With DFT-PBEsol, we obtain for delta-HAlO₂ [Pmn2₁, no. 31] a longest Al–X distance (X = first-shell neighbor) of 1.994 Å.